Computed values

compound	symmetry	system	method	theoretical band-gap energy [eV]
Ca₃MgO₄	#65	uniaxially strained by +1.6% along [001]	DFT-HSE06	5.57